According to r2SCAN+rVV10, the ligand transfer O* + NbF5 → O-NbF4* + F*, which hands F to a top Hf atom (originally bonded to 6 O) on bare m-HfO2(-111) surface (1.31 nm² supercell) has a fluorine-hafnium distance in the transition-state geometry, for the bond that forms of 1.96 Å, a niobium-oxygen distance in the transition-state geometry, for the bond that forms of 1.80 Å, an interatomic Nb-F distance in the activated complex (bond cleaved by the reaction) of 2.97 Å and a minimum possible magnitude of the TS imaginary frequency of 61 1/cm.